Calculated properties

formula & space group & case & method & result \\
\hline
W3SeS5 & - & sheet & DFT-PBE & highest zone-centre vibration of the computed cell 420.0 cm⁻¹ \\
orthorhombic Ga$_{2}$Al$_{2}$P$_{3}$N & Fmm2 & - & DFT-PBE & highest zone-centre vibration of the computed cell 600.1 cm⁻¹; energy of mixing from GaAlP2 and GaAlN2 in the P-4m2 structure 102.0 meV/atom \\
orthorhombic Al$_{4}$Sb$_{3}$Bi & Pmm2 & - & DFT-r2SCAN & highest zone-centre vibration of the computed cell 337.8 cm⁻¹ \\
cubic ordered In$_{0.75}$Ga$_{0.25}$Sb & P$\bar{4}$3m & - & DFT-r2SCAN & highest zone-centre vibration of the computed cell 191.7 cm⁻¹; energy of mixing from InSb and GaSb in the F-43m structure 12.55 meV/atom \\